Calculated properties

1. a-In-Nb-O (In:Nb = 5:1) containing an H_i defect: DFT (r2SCAN) (remark: a learned potential made the glass; not checked against measurements) SD over sites of the lowest one-hop proton transfer barrier to another O, charge state +1 0.30 eV
2. interstitial F in amorphous Ga2O3: HISS (remark: a learned potential made the glass; not checked against measurements; a lower hop is often missed; one hop doesn't show how mobile it is) standard deviation over sites of the lowest single-hop barrier for F migration, charge -1 0.47 eV
3. interstitial H in amorphous In-Ga-Mg oxide (In:Ga:Mg = 1:1:1): hybrid DFT (HSE06) (remark: a learned potential made the glass; not checked against measurements) SD over sites of the lowest one-hop proton transfer barrier to another O, charge state +1 0.30 eV
4. Cl on O's site in amorphous In2O3: hybrid DFT (HSE06) (remark: a learned potential made the glass; not checked against measurements; a lower hop is often missed; one hop doesn't show how mobile it is) standard deviation over sites of the lowest single-hop barrier for Cl migration, charge +1 0.34 eV
5. Cl_O in amorphous In-Ga-Zn-O (In:Ga:Zn = 1:3:2): HSE06 (relaxed in HSE06) (remark: a learned potential made the glass; not checked against measurements; a lower hop is often missed; one hop doesn't show how mobile it is) standard deviation over sites of the lowest single-hop barrier for Cl migration, charge +1 0.70 eV
6. a-In-Ga-O (In:Ga = 2:1) containing an O_i defect: hybrid DFT (HSE06) (remark: a learned potential made the glass; not checked against measurements; it may sooner change its charge at most sites; a lower hop is often missed) standard deviation over sites of the lowest single-hop barrier (charge 0, the O-O bond passes to another pair of O) 0.30 eV
7. an O vacancy in amorphous In-W-Zn oxide (In:W:Zn = 3:1:2): HISS (remark: a learned potential made the glass; not checked against measurements; in r2SCAN it would probably ionise first at most sites; a larger cell would probably lower r2SCAN's barrier at some sites) site-to-site standard deviation of the minimum single-hop vacancy migration barrier, q = 0 0.81 eV
8. a-In-Sn-O (In:Sn = 9:1) containing an H_i defect: HSE06 (relaxed in HSE06) (remark: a learned potential made the glass; not checked against measurements) SD over sites of the lowest one-hop proton transfer barrier to another O, charge state +1 0.24 eV
9. amorphous indium gallium tin oxide (In:Ga:Sn = 1:1:1 in atomic ratio) with interstitial hydrogen: DFT (r2SCAN) (remark: a learned potential made the glass; not checked against measurements) SD over sites of the lowest one-hop proton transfer barrier to another O, charge state +1 0.26 eV
10. amorphous indium gallium zinc oxide (In:Ga:Zn = 5:1:6 in atomic ratio) with interstitial chlorine: HISS (remark: a learned potential made the glass; not checked against measurements; a lower hop is often missed; one hop doesn't show how mobile it is) standard deviation over sites of the lowest single-hop barrier for Cl migration, charge -1 0.52 eV
11. interstitial Cl in amorphous In-Ga-Zn oxide (In:Ga:Zn = 1:3:6): DFT (r2SCAN) (remark: a learned potential made the glass; not checked against measurements; a lower hop is often missed; one hop doesn't show how mobile it is) standard deviation over sites of the lowest single-hop barrier for Cl migration, charge -1 0.26 eV
12. V_O defect in amorphous In-W oxide, In/W = 14/1: DFT (r2SCAN) (remark: a learned potential made the glass; not checked against measurements) site-to-site standard deviation of the minimum single-hop vacancy migration barrier, q = +2 0.31 eV
13. V_O defect in amorphous In-Sb oxide, In/Sb = 5/1: DD-PBE0 (remark: a learned potential made the glass; not checked against measurements) site-to-site standard deviation of the minimum single-hop vacancy migration barrier, q = +2 0.22 eV
14. F dopant at the O site of amorphous Ga-Zn-O with cation ratio Ga:Zn = 1:2: HISS (remark: a learned potential made the glass; not checked against measurements; a lower hop is often missed; one hop doesn't show how mobile it is; the sites that gave a value needn't be typical) standard deviation over sites of the lowest single-hop barrier for F migration, charge +1 0.47 eV
15. Cl_O in amorphous In-Ga-Zn-O (In:Ga:Zn = 3:2:1): HSE06 (relaxed in HSE06) (remark: a learned potential made the glass; not checked against measurements; a lower hop is often missed; one hop doesn't show how mobile it is; the sites that gave a value needn't be typical) standard deviation over sites of the lowest single-hop barrier for Cl migration, charge +1 1.13 eV
16. a-Sn-Zn-O (Sn:Zn = 2:1) containing an H_i defect: HSE06 (relaxed in HSE06) (remark: a learned potential made the glass; not checked against measurements) SD over sites of the lowest one-hop proton transfer barrier to another O, charge state +1 0.16 eV